First-principles data

Calculations on the complex formed by zinc on the aluminum site and zinc on the aluminum site (Zn<sub>Al</sub>–Zn<sub>Al</sub>) in AlN (charge +1, spin 3/2, about Cs symmetry, nucleus: Al with 4 N at 1.86 to 1.89 Å, 1.89 Å from the atom with the most spin) with r2SCAN on HSE06 geometries (remark: the isotropic part lacks core polarization) yield a ²⁷Al Fermi contact coupling A<sub>iso</sub> of -13.9 MHz and a b(²⁷Al) = (A<sub>∥</sub> − A<sub>iso</sub>)/2 of 0.39 MHz. Calculations on iridium on the aluminum site (Ir<sub>Al</sub>) in corundum (Al<sub>2</sub>O<sub>3</sub>) (charge -3, spin 1/2, about C1 symmetry, nucleus: Al with 6 O at 1.89 to 2.08 Å, 2.56 Å from the atom with the most spin) with r2SCAN on HSE06 geometries (remark: this charge is never the stable one; the isotropic part lacks core polarization) yield a ²⁷Al Fermi contact coupling A<sub>iso</sub> of 27.3 MHz and a b(²⁷Al) = (A<sub>∥</sub> − A<sub>iso</sub>)/2 of 4.35 MHz.